Simulation summary

r²SCAN run on CaCuScS3 in Pnma finished: mean Bader charge (Ca) = 1.54 e, mean Bader charge (Cu) = 0.41 e, mean Bader charge (Sc) = 1.85 e, mean Bader charge (S) = -1.27 e
r²SCAN+rVV10 run on monoclinic Ba2CdO2Br2 in C2/m, #12 finished: mean Bader charge (Ba) = 1.54 e, mean Bader charge (Cd) = 1.09 e, mean Bader charge (O) = -1.31 e, mean Bader charge (Br) = -0.78 e
r²SCAN+rVV10 run on rhombohedral Ag3TeSe in R-3m, #166 finished: mean Bader charge (Ag) = 0.16 e, mean Bader charge (Te) = 0.00 e, mean Bader charge (Se) = -0.50 e
r²SCAN run on trigonal SrCmIO6 in P-31c, #163 finished: mean Bader charge (Sr) = 1.70 e, mean Bader charge (Cm) = 2.17 e, mean Bader charge (I) = 3.64 e, mean Bader charge (O) = -1.25 e
r²SCAN run on HfZrV4 in F222 finished: mean Bader charge (Hf) = 0.88 e, mean Bader charge (Zr) = 1.03 e, mean Bader charge (V) = -0.48 e
r²SCAN+U run on Ca3YV4O12 in Pm finished: mean Bader charge (Ca) = 1.60 e, mean Bader charge (Y) = 2.24 e, mean Bader charge (V) = 2.14 e, mean Bader charge (O) = -1.30 e
r²SCAN+rVV10 run on triclinic HgGaCl4 in P-1, #2 finished: mean Bader charge (Hg) = 0.57 e, mean Bader charge (Ga) = 1.64 e, mean Bader charge (Cl) = -0.55 e
r²SCAN run on orthorhombic TiFeSi2 in Pbam, #55 finished: mean Bader charge (Ti) = 1.35 e, mean Bader charge (Fe) = -0.44 e, mean Bader charge (Si) = -0.46 e
r²SCAN run on monoclinic IrPt2Zn6 in C2/m, #12 finished: mean Bader charge (Ir) = -0.71 e, mean Bader charge (Pt) = -0.94 e, mean Bader charge (Zn) = 0.43 e
r²SCAN+rVV10 run on hydrogen bromide phase III finished: mean Bader charge (H) = 0.20 e, mean Bader charge (Br) = -0.20 e
r²SCAN run on monoclinic Sc2Nb3Si4 in P21/c, #14 finished: mean Bader charge (Sc) = 1.52 e, mean Bader charge (Nb) = 0.75 e, mean Bader charge (Si) = -1.32 e
r²SCAN run on TlScF4 in C2/c finished: mean Bader charge (Tl) = 0.88 e, mean Bader charge (Sc) = 2.26 e, mean Bader charge (F) = -0.79 e
r²SCAN run on tetragonal Hf5Mn4Co in P4/mmm, #123 finished: mean Bader charge (Hf) = 1.07 e, mean Bader charge (Mn) = -1.01 e, mean Bader charge (Co) = -1.32 e
r²SCAN run on Y3Si3O10F in P21/c finished: mean Bader charge (Y) = 2.33 e, mean Bader charge (Si) = 3.32 e, mean Bader charge (O) = -1.61 e, mean Bader charge (F) = -0.82 e
r²SCAN run on cubic Nb6GaSb in Pm-3, #200 finished: mean Bader charge (Nb) = 0.34 e, mean Bader charge (Ga) = -0.85 e, mean Bader charge (Sb) = -1.18 e
r²SCAN run on orthorhombic LaPtAl4 in Cmcm, #63 finished: mean Bader charge (La) = 1.26 e, mean Bader charge (Pt) = -4.22 e, mean Bader charge (Al) = 0.74 e
r²SCAN run on Sc2MnGa8 in P4/mmm finished: mean Bader charge (Sc) = 1.41 e, mean Bader charge (Mn) = 0.18 e, mean Bader charge (Ga) = -0.38 e
r²SCAN+rVV10 run on monoclinic Cd2Br3F in C2/m, #12 finished: mean Bader charge (Cd) = 1.18 e, mean Bader charge (Br) = -0.53 e, mean Bader charge (F) = -0.78 e
r²SCAN run on Ga2O(PO4) in P-1 finished: mean Bader charge (Ga) = 1.73 e, mean Bader charge (P) = 3.88 e, mean Bader charge (O) = -1.47 e
r²SCAN run on LaCo2Si4 in Pnma finished: mean Bader charge (La) = 1.46 e, mean Bader charge (Co) = -0.85 e, mean Bader charge (Si) = 0.06 e
r²SCAN+rVV10 run on tetragonal Tl2MgSnS4 in I-42m, #121 finished: mean Bader charge (Tl) = 0.62 e, mean Bader charge (Mg) = 1.67 e, mean Bader charge (Sn) = 1.56 e, mean Bader charge (S) = -1.12 e
r²SCAN run on tetragonal Ti2Co2CuAl5 in P4/mbm, #127 finished: mean Bader charge (Ti) = 1.31 e, mean Bader charge (Co) = -3.34 e, mean Bader charge (Cu) = -0.73 e, mean Bader charge (Al) = 0.96 e
r²SCAN run on tetragonal Ba4PbF10 in I4/mmm, #139 finished: mean Bader charge (Ba) = 1.72 e, mean Bader charge (Pb) = 1.62 e, mean Bader charge (F) = -0.85 e
r²SCAN run on hexagonal MgHfZn4 in P6/mmm, #191 finished: mean Bader charge (Mg) = 1.56 e, mean Bader charge (Hf) = 1.32 e, mean Bader charge (Zn) = -0.72 e